Relaxed structures from a DFT study of an extra Cl atom in amorphous Ti35Al15N50

They can include metastable forms, forms that only their symmetry keeps from distorting, and reference structures, such as a clean host or a free molecule. Many lattices were held, and may come from another functional. Learned potentials proposed many of the starting structures, and made any amorphous part.

A cell of the glass with one added Cl atom (18 Al, 1 Cl, 60 N and 42 Ti atoms), relaxed in r2SCAN:
121
Lattice="10.8072 0.0812 0.0306 0.0777 10.971 -0.2084 0.0383 -0.2111 11.323" pbc="T T T"
N 8.766 7.603 -0.112
N 3.709 5.097 0.048
N 5.075 0.477 0.05
Ti 10.027 4.117 0.135
Ti 5.864 5.056 0.108
N 0.759 0.739 0.404
N 8.032 4.783 0.396
Ti 9.526 1.338 0.789
N 5.298 7.142 0.783
N 3.272 9.672 0.896
N 7.425 1.865 0.971
Ti 5.508 2.316 1.016
N 0.456 8.839 1.071
Ti 9.305 9.395 1.109
Al 2.22 4.742 1.185
Al 1.603 10.404 1.331
Ti 4.692 10.65 1.505
N 10.738 6.057 1.556
Ti 8.808 6.437 1.604
N 9.847 2.961 1.909
Ti 7.762 3.629 2.025
N 5.692 4.202 1.96
Ti 6.304 8.253 2.037
Ti 1.141 7.368 2.314
N 9.28 0.068 2.435
N 4.296 1.53 2.415
N 2.708 6.219 2.376
Ti 4.731 5.91 2.466
N 8.295 8.237 2.503
N 1.839 3.657 2.701
Al 2.482 1.941 3.037
Ti 10.52 4.324 2.981
N 5.915 9.992 3.003
N 1.498 0.329 3.323
Ti 7.883 10.141 3.331
N 8.632 5.36 3.351
Ti 4.954 3.226 3.526
Ti 9.46 1.696 3.656
N 5.731 7.234 3.679
Al 2.502 4.955 3.897
N 1.087 8.108 4.11
Ti 0.388 10.118 4.148
Ti 5.02 0.541 4.283
N 4.302 4.898 4.254
Ti 8.149 7.226 4.313
N 3.471 2.115 4.637
N 10.14 3.322 4.613
Al 7.037 2.169 4.706
Ti 5.65 8.908 4.774
N 3.897 9.948 4.878
Ti 8.393 4.413 5.04
N 7.649 9.237 5.013
N 9.693 0.306 5.133
Ti 2.515 0.474 5.302
Al 5.276 6.093 5.252
N 1.401 5.224 5.372
Al 0.449 6.905 5.387
Ti 2.513 8.731 5.683
N 7.094 6.039 5.778
N 9.575 7.547 5.87
Al 0.168 3.971 6.012
N 1.156 10.218 6.042
Ti 8.072 0.007 6.214
Ti 4.526 2.249 6.229
N 6.062 0.925 6.308
N 3.993 6.713 6.431
Ti 10.676 1.03 6.845
Ti 7.84 8.129 6.753
Ti 4.573 10.551 6.763
N 9.438 4.838 6.855
Al 2.476 5.776 6.922
N 5.905 8.851 6.941
N 3.092 1.233 7.138
N 1.151 7.203 7.161
N 0.592 2.74 7.306
N 8.911 1.68 7.403
Ti 10.6 9.19 7.361
N 3.111 9.033 7.451
Cl 5.257 4.042 7.576
Ti 7.455 5.348 7.599
Ti 7.1 2.22 7.709
N 8.561 9.809 7.729
Al 4.522 7.878 7.763
Ti 10.104 6.472 7.919
Ti 2.21 10.687 8.003
Al 2.251 2.669 8.056
N 2.57 4.527 8.431
N 8.28 6.966 8.376
Ti 6.597 10.124 8.377
Ti 9.681 3.378 8.469
N 0.158 0.029 8.588
N 4.599 10.568 8.745
N 7.823 3.822 8.819
Ti 1.941 8.043 8.959
Ti 9.033 0.58 9.138
N 10.737 8.375 9.288
N 7.003 1.004 9.414
Ti 8.728 8.606 9.537
N 10.314 5.259 9.605
N 2.959 2.064 9.723
N 6.395 5.885 9.724
N 4.199 7.835 9.668
Ti 4.95 1.275 9.761
Al 1.37 4.997 9.798
N 2.137 9.782 9.774
Al 3.8 3.804 9.891
N 6.796 9.109 9.994
Ti 8.309 5.756 10.125
Al 0.387 10.193 10.144
N 9.66 2.292 10.273
Al 5.93 7.537 10.346
Al 3.889 9.686 10.327
Ti 7.593 2.752 10.468
N 5.494 3.112 10.513
N 1.853 6.672 10.488
N 9.283 10.343 10.715
Al 1.549 1.951 10.892
Ti 10.83 7.246 10.971
Al 3.602 6.723 11.112
Ti 7.13 -0.066 11.181
N 1.257 3.725 11.169

A cell of the glass after its guest was taken out (18 Al, 60 N and 42 Ti atoms), relaxed in r2SCAN:
120
Lattice="10.8072 0.0812 0.0306 0.0777 10.971 -0.2084 0.0383 -0.2111 11.323" pbc="T T T"
N 3.703 5.053 -0.051
N 8.757 7.595 -0.115
N 5.071 0.51 0.051
Ti 10.015 4.112 0.106
Ti 5.856 5.053 0.115
N 0.749 0.738 0.409
N 8.014 4.786 0.389
Ti 9.521 1.333 0.792
N 5.296 7.114 0.781
N 3.271 9.697 0.915
N 7.406 1.865 0.978
Ti 5.497 2.313 1.003
N 0.452 8.843 1.056
Ti 9.313 9.388 1.098
Al 2.271 4.698 1.154
Al 1.597 10.414 1.338
Ti 4.687 10.681 1.511
N 10.717 6.085 1.58
Ti 8.79 6.44 1.595
N 9.831 2.965 1.906
Ti 7.748 3.647 2.023
N 5.67 4.205 1.969
Ti 6.28 8.256 2.037
N 2.72 6.202 2.328
Ti 1.15 7.378 2.286
N 9.277 0.065 2.443
N 4.289 1.551 2.43
Ti 4.734 5.929 2.487
N 8.273 8.241 2.488
N 1.839 3.656 2.69
Ti 10.507 4.327 2.97
N 5.91 10.015 3.003
Al 2.49 1.956 3.066
N 1.498 0.343 3.338
N 8.613 5.359 3.347
Ti 7.877 10.13 3.315
Ti 4.938 3.242 3.556
Ti 9.432 1.701 3.667
N 5.715 7.251 3.692
Al 2.497 4.957 3.878
N 1.099 8.114 4.094
Ti 0.394 10.14 4.149
Ti 5.021 0.571 4.306
N 4.295 4.92 4.263
Ti 8.161 7.238 4.318
N 10.13 3.337 4.607
N 3.49 2.153 4.679
Al 7.021 2.191 4.756
Ti 5.655 8.925 4.773
N 3.902 9.969 4.879
Ti 8.376 4.425 5.042
N 7.664 9.242 5.006
N 9.706 0.331 5.144
Ti 2.54 0.513 5.325
Al 5.289 6.093 5.267
N 1.403 5.226 5.36
Al 0.468 6.915 5.384
Ti 2.507 8.768 5.673
N 7.107 6.075 5.78
N 9.591 7.551 5.867
Al 0.166 3.973 6.011
N 1.163 10.235 6.041
Ti 8.075 0.005 6.211
N 6.084 0.925 6.302
Ti 4.586 2.265 6.327
N 4.05 6.652 6.495
Ti 7.841 8.123 6.753
Ti 4.581 10.544 6.767
Ti 10.675 1.038 6.863
N 9.418 4.823 6.864
Al 2.502 5.759 6.908
N 5.911 8.855 6.941
N 3.112 1.212 7.157
N 1.168 7.19 7.16
N 0.6 2.746 7.319
N 8.902 1.685 7.407
N 3.118 9.026 7.445
Ti 10.594 9.185 7.364
Ti 7.416 5.359 7.591
N 8.569 9.81 7.73
Ti 7.07 2.197 7.77
Al 4.533 7.872 7.779
Ti 10.105 6.471 7.921
Ti 2.214 10.682 8.023
Al 2.279 2.654 8.055
Ti 9.645 3.392 8.448
N 2.641 4.51 8.386
N 8.264 6.962 8.376
Ti 6.603 10.104 8.39
N 0.163 0.023 8.6
N 7.734 3.801 8.784
N 4.606 10.54 8.765
Ti 1.945 8.03 8.956
Ti 9.044 0.581 9.152
N 10.733 8.357 9.276
N 7.004 0.989 9.425
Ti 8.724 8.6 9.536
N 10.331 5.259 9.602
Ti 4.9 1.295 9.672
N 2.942 2.047 9.732
Al 3.917 3.804 9.748
N 6.356 5.862 9.687
N 4.194 7.832 9.679
Al 1.421 4.966 9.793
N 2.134 9.765 9.784
N 6.792 9.099 10.012
Ti 8.291 5.741 10.106
Al 0.388 10.181 10.157
N 9.654 2.289 10.269
Al 5.925 7.519 10.342
Al 3.886 9.68 10.346
Ti 7.597 2.756 10.486
N 5.531 3.094 10.541
N 1.854 6.658 10.481
N 9.28 10.337 10.716
Al 1.545 1.951 10.902
Ti 10.817 7.204 10.931
Al 3.606 6.68 11.09
Ti 7.11 -0.056 11.182
N 1.236 3.72 11.177

A cell of the glass after its guest was taken out (18 Al, 60 N and 42 Ti atoms), relaxed in r2SCAN:
120
Lattice="10.8072 0.0812 0.0306 0.0777 10.971 -0.2084 0.0383 -0.2111 11.323" pbc="T T T"
N 8.713 7.642 -0.078
Ti 5.799 5.03 0.048
N 5.068 0.469 0.091
Ti 9.99 4.15 0.097
N 0.745 0.765 0.411
N 7.978 4.803 0.388
Ti 9.517 1.341 0.826
N 5.293 7.083 0.781
N 7.402 1.879 0.989
Ti 5.482 2.321 1.014
N 3.257 9.665 0.955
Al 2.307 4.682 1.103
N 0.415 8.911 1.093
Ti 9.311 9.386 1.104
Al 1.595 10.443 1.339
N 10.701 6.127 1.624
Ti 8.77 6.465 1.614
Ti 4.661 10.676 1.554
N 9.813 2.982 1.921
N 5.589 4.206 1.92
Ti 7.732 3.657 2.024
Ti 6.259 8.274 2.027
Ti 1.194 7.406 2.203
N 2.778 6.175 2.267
N 4.287 1.562 2.445
N 9.252 0.097 2.463
Ti 4.764 5.934 2.522
N 8.251 8.259 2.501
N 1.854 3.67 2.679
Ti 10.497 4.346 2.967
N 5.896 10.04 3.025
Al 2.486 1.966 3.073
N 1.501 0.347 3.338
N 8.596 5.366 3.347
Ti 7.862 10.135 3.318
Ti 4.92 3.252 3.55
Ti 9.405 1.731 3.704
N 5.717 7.272 3.71
Al 2.496 4.984 3.876
N 1.099 8.096 4.022
Ti 0.351 10.122 4.099
N 4.294 4.932 4.286
Ti 8.111 7.238 4.306
Ti 5.05 0.599 4.354
N 10.146 3.367 4.623
N 3.485 2.135 4.702
Al 6.986 2.248 4.828
Ti 5.637 8.943 4.781
N 3.887 9.989 4.926
Ti 8.376 4.449 5.043
N 7.632 9.263 5.013
N 9.691 0.337 5.152
Ti 2.508 0.464 5.293
Al 5.274 6.115 5.3
Al 0.449 6.912 5.33
N 1.446 5.242 5.421
N 9.522 7.504 5.723
N 7.086 6.062 5.811
Ti 2.394 8.723 5.785
Al 0.183 4.003 6.042
N 1.124 10.255 6.019
Ti 8.06 0.016 6.207
N 6.016 1.013 6.239
Ti 4.435 2.422 6.39
N 4.024 6.667 6.531
Ti 7.843 8.12 6.741
Ti 4.612 10.549 6.787
Ti 10.677 1.071 6.884
N 9.434 4.831 6.904
Al 2.741 5.424 6.996
N 1.023 7.503 7.018
N 5.907 8.86 6.956
N 3.108 1.079 7.132
N 8.905 1.667 7.428
N 0.623 2.781 7.364
Ti 10.602 9.253 7.357
N 3.126 9.051 7.472
Ti 7.513 5.384 7.607
N 3.641 3.833 7.67
N 8.563 9.814 7.725
Ti 7.075 2.144 7.759
Al 4.525 7.872 7.805
Al 2.314 2.521 8.002
Ti 10.231 6.521 7.955
Ti 2.234 10.655 8.126
N 8.323 6.979 8.364
Ti 6.605 10.073 8.424
Ti 9.633 3.443 8.489
N 0.179 0.043 8.622
N 7.7 3.762 8.735
N 4.596 10.507 8.791
Ti 1.901 7.934 8.906
Ti 9.044 0.593 9.174
N 10.725 8.362 9.268
N 7.001 0.962 9.444
Ti 8.733 8.613 9.526
Al 3.948 3.725 9.615
N 2.906 2.025 9.711
N 10.276 5.317 9.708
N 6.374 5.867 9.655
N 4.189 7.816 9.694
Ti 4.937 1.213 9.763
Al 1.427 5.105 9.808
N 2.114 9.711 9.822
Ti 8.284 5.815 10.146
N 6.797 9.09 10.053
Al 0.382 10.173 10.186
N 9.65 2.308 10.287
Al 5.92 7.507 10.343
Al 3.857 9.627 10.376
Ti 7.583 2.741 10.484
N 5.504 3.063 10.477
N 1.816 6.763 10.688
N 9.281 10.35 10.733
Al 1.486 1.984 10.862
Ti 10.768 7.179 10.911
N 1.21 3.76 11.149
N 3.679 4.85 11.053
Al 3.602 6.701 11.128
Ti 7.125 -0.068 11.213

A cell of the glass with one added Cl atom (18 Al, 1 Cl, 60 N and 42 Ti atoms), relaxed in r2SCAN:
121
Lattice="10.8072 0.0812 0.0306 0.0777 10.971 -0.2084 0.0383 -0.2111 11.323" pbc="T T T"
N 1.556 7.131 -0.061
N 9.181 7.584 -0.101
Ti 9.902 3.96 0.023
Ti 5.928 5.028 0.011
N 1.066 4.118 0.068
N 7.944 4.711 0.247
Al 3.402 7.63 0.256
N 0.798 1.024 0.54
N 5.24 7.021 0.676
Ti 9.397 1.31 0.803
N 7.27 1.868 0.831
Ti 5.148 2.327 0.847
N 3.286 9.461 0.978
Ti 9.218 9.437 1.145
N 3.161 2.781 1.319
Al 1.663 10.57 1.335
Al 2.227 4.43 1.473
Ti 4.832 10.572 1.494
N 0.378 9.2 1.601
Ti 9.086 6.523 1.721
N 5.61 4.217 1.81
N 9.684 2.937 1.913
Ti 7.654 3.629 1.898
Ti 6.257 8.255 1.925
Ti 1.254 7.5 2.229
N 2.833 6.074 2.283
N 9.028 0.181 2.377
N 8.221 8.182 2.399
N 5.005 1.333 2.526
Ti 4.762 5.894 2.507
Al 2.343 2.167 2.93
Ti 10.386 4.321 3.033
N 10.734 6.429 2.956
N 5.96 9.892 3.037
N 1.5 3.818 3.104
N 8.388 5.296 3.247
N 1.589 0.473 3.288
Ti 4.941 3.205 3.379
Ti 7.936 10.053 3.359
Ti 9.301 1.709 3.651
N 5.679 7.223 3.681
Ti 0.484 10.142 3.927
Al 2.492 5.061 4.039
Ti 7.667 7.088 4.035
N 1.411 8.253 4.098
Ti 5.22 0.546 4.259
N 3.568 2.138 4.449
N 4.319 4.847 4.384
N 10.017 3.353 4.674
Al 7 2.315 4.776
Al 0.338 6.87 4.814
Ti 5.641 8.916 4.854
N 4.011 10.115 4.921
N 9.655 0.173 4.981
Ti 8.341 4.468 5.038
N 7.769 8.967 4.976
Ti 2.635 0.591 5.211
Al 5.223 6.148 5.346
N 1.417 5.444 5.525
Ti 2.606 8.836 5.518
N 7.088 6.097 5.827
N 1.22 10.431 5.826
Ti 8.117 10.864 5.928
Al 0.197 4.051 5.996
N 6.075 1.193 6.068
Ti 4.446 2.736 6.189
N 10.094 7.596 6.241
N 3.938 7.011 6.41
Ti 10.675 1.109 6.718
Ti 8.106 8.011 6.685
N 9.432 4.847 6.84
Ti 4.782 -0.053 6.887
N 5.859 8.979 6.884
N 3.194 1.304 6.987
Al 2.68 5.667 6.98
N 8.881 1.575 7.3
N 0.651 2.794 7.276
Ti 10.754 9.255 7.294
N 2.239 8.742 7.439
N 3.599 4.065 7.518
Ti 7.492 5.331 7.612
Ti 6.986 2.074 7.669
N 8.6 9.724 7.668
Al 4.252 8.331 7.769
Ti 10.312 6.345 7.944
Ti 2.31 10.742 7.936
Al 2.364 2.665 8.018
N 0.212 0.112 8.438
Ti 9.612 3.354 8.43
N 1.529 5.968 8.442
N 8.392 6.9 8.397
Ti 6.649 9.939 8.393
N 4.334 10.368 8.554
N 7.703 3.664 8.653
Al 5.077 4.224 8.765
Ti 8.987 0.448 9.017
N 10.722 8.197 8.965
Ti 1.907 7.839 9.063
N 6.93 0.877 9.365
N 6.207 5.745 9.362
Ti 8.803 8.581 9.459
Ti 4.684 1.283 9.567
N 2.689 1.737 9.596
N 10.138 4.987 9.636
N 3.986 7.942 9.705
N 6.805 8.901 10.036
N 1.852 9.671 10.023
N 9.551 2.19 10.201
Al 1.142 5.339 10.198
Ti 8.461 5.863 10.162
Al 5.719 7.382 10.15
Al 0.475 -0.025 10.285
N 5.459 3.1 10.312
Al 3.712 9.786 10.331
Ti 7.492 2.582 10.368
Cl 3.547 4.988 10.498
N 9.503 10.28 10.644
Ti 0.248 8.274 10.956
Ti 6.966 -0.127 11.127
N 4.861 0.238 11.242
Al 1.965 2.175 11.254

A cell of the glass with one added Cl atom (18 Al, 1 Cl, 60 N and 42 Ti atoms), relaxed in r2SCAN:
121
Lattice="10.8072 0.0812 0.0306 0.0777 10.971 -0.2084 0.0383 -0.2111 11.323" pbc="T T T"
N 5.01 0.446 0.04
Ti 5.747 4.967 0.124
Ti 10.052 4.185 0.166
N 0.624 0.667 0.419
N 8.006 4.769 0.364
N 3.673 5.099 0.41
N 5.268 7.113 0.721
Ti 9.481 1.29 0.85
N 0.392 8.828 0.938
N 3.195 9.674 0.919
N 7.413 1.836 0.974
Ti 9.251 9.311 1.014
Ti 5.497 2.285 1.073
Al 1.905 4.939 1.187
Al 1.527 10.417 1.339
N 10.778 5.891 1.352
Ti 8.816 6.45 1.532
Ti 4.552 10.728 1.515
N 9.811 2.973 1.932
Ti 7.738 3.671 2.017
N 5.703 4.225 2.01
Ti 6.061 8.338 2
Ti 0.904 7.465 2.269
N 7.992 8.287 2.255
N 9.412 10.957 2.312
N 4.202 1.628 2.42
Ti 4.534 5.925 2.353
N 2.559 6.439 2.352
N 1.777 3.782 2.682
Al 2.414 2.091 3.034
N 5.821 10.109 2.968
Ti 10.536 4.39 3.059
Ti 7.818 10.145 3.222
N 1.441 0.489 3.3
N 8.563 5.351 3.252
Ti 9.409 1.785 3.65
Ti 4.833 3.372 3.55
N 5.627 7.33 3.68
Al 2.348 5.185 3.836
Ti 7.791 7.21 3.994
N 1.017 8.446 4.05
Ti 0.306 10.379 4.093
Ti 4.983 0.705 4.23
N 4.151 5.103 4.269
Al 6.997 2.27 4.65
N 3.444 2.292 4.658
N 10.084 3.304 4.664
N 0.775 5.455 4.717
Ti 5.585 9.061 4.745
Al 10.763 7.184 4.845
N 7.761 9.179 4.894
N 3.882 10.181 4.904
Ti 8.381 4.492 5.006
N 9.674 0.51 5.223
Al 5.319 6.125 5.294
Ti 2.53 0.732 5.415
Ti 2.375 9.013 5.495
N 7.228 6.088 5.622
Al 0.164 4.161 5.964
N 1.144 10.438 6.046
Ti 8.018 0.071 6.12
N 6.069 1.14 6.189
Ti 4.634 2.532 6.291
N 9.905 7.781 6.342
Ti 7.849 8.145 6.652
Ti 4.695 10.788 6.711
N 9.378 4.876 6.836
N 5.873 9.035 6.809
Ti 10.678 1.204 6.881
N 4.905 6.345 7.077
N 3.227 1.371 7.168
N 0.711 2.948 7.331
N 2.846 8.694 7.311
N 5.614 3.736 7.397
Cl 1.539 6.067 7.377
Ti 10.451 9.404 7.401
N 8.904 1.763 7.464
Ti 7.116 5.358 7.49
Al 4.523 7.994 7.747
N 8.518 9.859 7.718
Ti 7.026 2.333 7.779
Ti 9.941 6.475 7.859
Ti 2.289 10.703 8.04
Al 2.372 2.678 8.162
Al 4.656 5.035 8.345
N 8.081 6.954 8.33
Ti 6.595 10.106 8.366
Ti 9.681 3.48 8.473
N 0.203 0.132 8.661
N 4.481 10.476 8.665
N 7.82 3.9 8.856
N 3.061 4.278 8.881
Ti 1.956 8.007 9.011
N 10.698 8.298 9.126
Ti 9.025 0.627 9.16
N 6.945 1.016 9.412
Ti 8.649 8.551 9.538
Al 1.445 4.98 9.598
N 10.294 5.242 9.602
N 6.07 5.723 9.609
Ti 4.83 1.226 9.733
N 4.12 7.851 9.683
N 2.743 1.709 9.783
N 2.085 9.702 9.787
Ti 8.2 5.637 10.005
N 6.717 9.062 9.985
Al 0.331 10.103 10.18
N 9.738 2.295 10.289
Al 5.848 7.459 10.278
Al 3.84 9.671 10.356
Ti 7.597 2.733 10.496
Al 3.361 3.454 10.536
N 1.84 6.578 10.474
N 5.292 3.01 10.631
Al 1.11 1.838 10.669
N 9.207 10.303 10.688
Ti 10.742 7.054 10.831
N 1.372 3.658 11.033
N 8.739 7.325 11.132
Ti 7.061 -0.081 11.153
Al 3.54 6.708 11.175

A cell of the glass after its guest was taken out (18 Al, 60 N and 42 Ti atoms), relaxed in r2SCAN:
120
Lattice="10.8072 0.0812 0.0306 0.0777 10.971 -0.2084 0.0383 -0.2111 11.323" pbc="T T T"
N 4.98 0.44 0.006
Ti 5.744 4.975 0.107
Ti 10.025 4.185 0.162
N 7.981 4.76 0.348
N 0.624 0.669 0.416
N 3.655 5.115 0.41
N 5.266 7.119 0.716
Ti 9.455 1.284 0.842
N 7.39 1.837 0.949
N 0.372 8.814 0.948
N 3.18 9.675 0.917
Ti 5.473 2.286 1.036
Ti 9.225 9.334 1.008
Al 1.923 4.932 1.25
N 10.746 5.911 1.34
Al 1.51 10.413 1.343
Ti 8.76 6.425 1.493
Ti 4.54 10.733 1.499
N 9.803 2.992 1.913
Ti 7.722 3.658 2.003
N 5.69 4.219 1.981
Ti 6.088 8.339 1.989
Ti 0.909 7.448 2.322
N 8.03 8.278 2.268
N 9.409 10.974 2.309
N 4.178 1.631 2.393
Ti 4.544 5.923 2.357
N 2.545 6.424 2.425
N 1.751 3.816 2.766
N 5.82 10.108 2.947
Ti 10.504 4.411 3.009
Al 2.396 2.101 3.052
N 8.525 5.349 3.227
Ti 7.822 10.156 3.218
N 1.426 0.495 3.307
Ti 4.832 3.364 3.515
Ti 9.449 1.795 3.639
N 5.656 7.327 3.671
Al 2.389 5.184 3.953
Ti 7.805 7.213 3.998
N 1.032 8.446 4.077
Ti 0.317 10.377 4.117
Ti 4.997 0.708 4.215
N 4.215 5.083 4.268
N 3.446 2.289 4.648
Al 7.019 2.282 4.626
N 10.12 3.373 4.635
Ti 5.585 9.065 4.739
Al 0.09 7.033 4.904
N 7.78 9.185 4.892
N 3.9 10.188 4.91
Ti 8.409 4.509 5.005
N 9.699 0.536 5.223
N 1.084 5.518 5.174
Al 5.346 6.139 5.283
Ti 2.554 0.723 5.434
Ti 2.401 8.978 5.489
N 7.246 6.083 5.631
Al 0.207 4.124 5.992
Ti 8.046 0.075 6.123
N 6.094 1.193 6.121
N 1.176 10.425 6.057
Ti 4.639 2.57 6.26
N 9.932 7.752 6.349
Ti 7.859 8.153 6.637
Ti 4.761 10.85 6.687
N 9.421 4.864 6.841
N 5.85 9.029 6.796
Ti 10.685 1.175 6.896
N 4.938 6.349 7.071
N 3.255 1.406 7.161
N 0.702 2.905 7.331
N 2.689 8.433 7.286
N 5.563 3.742 7.435
Ti 10.496 9.373 7.396
N 8.898 1.757 7.453
Ti 7.051 5.341 7.493
Al 4.471 7.992 7.72
N 8.528 9.838 7.712
Ti 7.007 2.322 7.76
Ti 9.923 6.459 7.846
Ti 2.31 10.708 8.021
Al 2.359 2.708 8.136
Al 4.596 5.067 8.333
N 8.113 6.93 8.311
Ti 6.598 10.078 8.348
Ti 9.66 3.44 8.436
N 4.441 10.452 8.617
N 0.193 0.115 8.657
N 7.804 3.898 8.832
N 2.938 4.379 8.83
Ti 9.009 0.602 9.146
Ti 1.942 8.007 9.055
N 10.71 8.265 9.13
N 6.933 1.006 9.398
Ti 8.661 8.562 9.532
N 10.311 5.237 9.571
N 6.054 5.735 9.588
Ti 4.816 1.228 9.687
Al 1.39 4.965 9.723
N 4.11 7.856 9.678
N 2.725 1.754 9.752
N 2.086 9.715 9.773
Ti 8.197 5.622 9.985
N 6.717 9.055 9.976
Al 0.332 10.128 10.171
N 9.736 2.299 10.269
Al 5.84 7.462 10.266
Al 3.843 9.681 10.345
Ti 7.587 2.747 10.476
Al 3.343 3.484 10.511
N 1.828 6.587 10.491
N 5.26 3.02 10.591
Al 1.104 1.847 10.673
N 9.211 10.311 10.671
Ti 10.735 7.103 10.899
Ti 7.044 -0.083 11.135
N 1.377 3.648 11.1
N 8.722 7.325 11.111
Al 3.539 6.718 11.169

A cell of the glass after its guest was taken out (18 Al, 60 N and 42 Ti atoms), relaxed in r2SCAN:
120
Lattice="10.8072 0.0812 0.0306 0.0777 10.971 -0.2084 0.0383 -0.2111 11.323" pbc="T T T"
Al 3.522 7.001 -0.064
N 5.019 0.454 0.018
Ti 9.994 4.208 0.132
Ti 5.765 5.009 0.07
N 7.983 4.764 0.332
N 3.705 5.153 0.299
N 0.678 0.725 0.352
Ti 9.498 1.345 0.809
N 5.304 7.183 0.795
N 7.423 1.861 0.931
N 3.204 9.701 0.913
Ti 5.514 2.291 1.024
N 0.356 8.857 1.075
Ti 9.217 9.445 1.106
Al 1.959 4.985 1.173
Al 1.533 10.451 1.316
N 10.697 5.953 1.371
Ti 8.718 6.394 1.506
Ti 4.618 10.694 1.506
N 9.835 3.011 1.903
Ti 7.755 3.656 2.028
N 5.713 4.213 1.956
Ti 6.266 8.369 2.013
N 9.298 0.112 2.437
N 4.25 1.593 2.395
Ti 4.676 5.937 2.397
N 2.634 6.405 2.415
Ti 1.003 7.376 2.421
N 8.255 8.247 2.443
N 1.81 3.808 2.668
Al 2.428 2.082 3
Ti 10.458 4.48 2.984
N 5.961 10.095 2.986
N 1.446 0.47 3.284
N 8.554 5.376 3.317
Ti 7.982 10.185 3.408
Ti 4.882 3.32 3.494
Ti 9.508 1.833 3.638
N 5.743 7.284 3.705
Al 2.478 5.09 3.871
Ti 7.794 7.191 4.072
N 1.085 8.317 4.135
Ti 0.349 10.273 4.101
Ti 5.094 0.674 4.244
N 4.301 5.029 4.218
N 3.461 2.247 4.621
N 10.267 3.384 4.62
Al 7.064 2.335 4.681
Ti 5.652 9.011 4.782
N 3.953 10.131 4.889
Al 0.342 6.793 5.026
N 7.762 9.07 5.019
N 9.578 0.348 5.09
Ti 8.501 4.599 5.184
Ti 2.56 0.634 5.305
Al 5.348 6.096 5.293
N 1.617 5.379 5.475
Ti 2.437 8.938 5.486
N 7.159 5.997 5.878
Al 0.405 4.014 6.005
N 1.158 10.373 5.979
Ti 7.973 -0.004 6.2
N 6.078 1.152 6.152
Ti 4.516 2.501 6.311
N 10.098 7.672 6.373
Ti 4.776 10.763 6.685
Ti 10.64 1.092 6.816
N 9.709 4.871 6.824
Ti 7.9 8.018 6.767
N 5.838 8.859 6.904
Al 2.812 5.381 7.009
N 4.499 6.221 6.952
N 3.181 1.177 7.108
N 0.668 2.74 7.342
N 2.726 8.582 7.334
N 8.866 1.706 7.39
N 5.552 3.649 7.371
Ti 10.472 9.321 7.411
Ti 6.973 2.292 7.742
Ti 6.43 5.25 7.779
Al 4.419 7.877 7.771
N 8.521 9.769 7.757
Ti 10.219 6.376 7.899
Al 2.398 2.636 7.979
Ti 2.281 10.54 7.965
N 1.514 6.031 8.15
Ti 9.627 3.402 8.36
N 8.312 6.924 8.377
Ti 6.582 10.007 8.402
N 0.2 0.084 8.589
N 4.483 10.472 8.646
N 7.775 3.926 8.746
Ti 8.996 0.56 9.091
Ti 1.907 7.843 9.081
N 10.726 8.328 9.244
N 6.953 0.999 9.397
Ti 8.705 8.552 9.576
Ti 4.88 1.226 9.684
N 2.81 1.921 9.691
Al 1.248 5.148 9.733
N 10.184 5.195 9.685
N 6.211 5.862 9.684
N 4.115 7.846 9.725
N 2.096 9.721 9.74
Ti 8.233 5.685 9.951
N 6.773 9.066 10.041
Al 0.358 10.157 10.119
N 9.757 2.323 10.22
Al 3.818 9.69 10.335
Al 5.848 7.525 10.354
Ti 7.618 2.773 10.464
Al 3.405 3.478 10.547
Al 1.113 1.911 10.565
N 5.312 3.042 10.581
N 9.232 10.359 10.688
N 1.797 6.635 10.773
N 1.421 3.735 10.986
Ti 10.748 7.254 11.109
Ti 7.085 -0.057 11.154
N 8.712 7.341 11.17
